DFT results

| crystal | space group | case | functional | remark | workfunction [eV] |
|---|---|---|---|---|---|
| heterogenite (HCoO2) | R-3m | (10-10) surface plane, t_film = 8.2 Å | r2SCAN+rVV10 | - | 5.9 |
| Sb5Se8 | F-43m | (001) surface plane, t_film = 17.5 Å | r2SCAN+D4+SOC | doubtful: the cells may differ in a second way, such as a distortion that only some of them made, so their differences needn't come from the stated change | 4.7 |
| Sc3AsS2 | P-3m1 | (10-10) surface plane, t_film = 6.4 Å | DFT-LDA | - | 3.8 |
| Hf5Pd3 | P4/mmm | (110) surface plane, t_film = 4.6 Å | r2SCAN meta-GGA | - | 3.9 |
| AlTiSiN | P63mc | (11-20) surface, 5.7 Å film | r2SCAN meta-GGA | doubtful: a label or description may not fit the structure that was computed | 3.7 |
| HfZrN2 | P6_3/mmc | (11-20) surface plane, t_film = 6.3 Å | DFT (PBEsol) | - | 3.4 |
| Nb2MoCo | Fm-3m | (110) surface plane, t_film = 4.4 Å | DFT (PBEsol) | - | 4.4 |
| Cu6Zn | R-3 | (10-11) surface plane, t_film = 4.2 Å | DFT (PBEsol) | - | 4.4 |
| TaW2Mo2 | R-3m | (0001) surface plane, t_film = 9.1 Å | HSE06 hybrid DFT | - | 4.2 |
| NbTe2 | - | sheet | HSE06 hybrid DFT | doubtful: this k-mesh is coarse for a metal | 5.1 |
| Zr2CuZn6 | - | (0001) slab, ~11 Å thick, indexed on the ordered crystal's axes, outermost Zn replaced by Hg | r2SCAN meta-GGA | - | 4.5 |
| YWN2 | Pnma | (001) surface plane, t_film = 10.4 Å | rev-vdW-DF2 | - | 4.5 |
| Mg4IrCu2 | - | (0001) film, about 14 Å thick (on the ordered crystal's own axes), with Al for the outermost Mg | HSE06 hybrid DFT | - | 4.4 |
| Hf5Ru6Sn | Immm | (001) surface, 6.8 Å film | DFT (PBEsol) | - | 4.6 |
| Zr4GeC2As | P-6m2 | (11-20) surface plane, t_film = 6.7 Å | DFT-LDA | - | 3.5 |
| WAlO4 | Cmmm | (100) surface plane, t_film = 6.3 Å | r2SCAN+SOC | - | 7.1 |
| TaAs | P63/mmc | (10-10) surface, 11.6 Å film | DFT (PBEsol) | - | 4.5 |
| PtCu2 | - | (001) slab, t ≈ 11 Å, outermost Cu atoms replaced with Ag | HSE06 hybrid DFT | - | 5.1 |
| Zr6VGa2 | P-62m | (10-10) surface, 6.5 Å film | HSE06 hybrid DFT | - | 3.6 |
| Sr2PdIn2 | - | (001) slab, ~11 Å thick, indexed on the ordered crystal's axes, outermost In replaced by Al | DFT (PBEsol) | - | 2.9 |
| CaBe2Ge2-type ThCo2P2 | - | (100) surface plane, t_film = 4.0 Å | DFT (PBEsol) | - | 3.9 |
| TiCoNiCu | P4mm | (110) surface plane, t_film = 8.4 Å | DFT (PBEsol) | - | 4.6 |
| VWAl | P3m1 | (11-20) surface, 6.5 Å film | r2SCAN meta-GGA | - | 4.7 |
| TiAu | - | (100) film, about 14 Å thick, with Ag for the outermost Au | SOGGA | - | 4.4 |
| Ti2V2Ir | I4/mmm | (110) surface plane, t_film = 8.6 Å | DFT (PBEsol) | - | 4.5 |
| BaV2CoO8 | P-3 | (10-10) surface plane, t_film = 13.4 Å | DFT-LDA | - | 6.8 |
| Gd2Au2Sn | P4/mbm | (100) surface, 3.9 Å film | MS0 | - | 3.7 |
| TiMoSi | Pnma | (001) surface plane, t_film = 16.1 Å | HISS | - | 4.4 |
| Cu4Zn5 | I4/mmm | (110) surface, 11.2 Å film | DFT (PBEsol) | - | 4.5 |
| HfCrP | Pnma | (001) surface plane, t_film = 3.7 Å | rMS-RPBEl | - | 3.7 |
| In3Se2 | R-3m | (10-11) surface plane, t_film = 3.5 Å | HSE06 hybrid DFT | doubtful | 4.1 |
| Pd3Al | I4/mcm | (101) surface plane, t_film = 8.9 Å | r2SCAN+SOC | - | 4.8 |